## ZnInGaO4 (R3m), Ti on Zn's site, ordered model, charge +2
PBEsol results
remark: its small supercell probably lowers the symmetry
distance from Ti to O (the 3 nearest O): 1.86 Å
stretching force constant between Ti and O (the 3 nearest O): 13.2 eV/Å²
distance from Ti to O (the 4th nearest O): 1.87 Å
stretching force constant between Ti and O (the 4th nearest O): 11.2 eV/Å²
distance from Ti to O (the 5th nearest O): 2.31 Å
stretching force constant between Ti and O (the 5th nearest O): -0.9 eV/Å²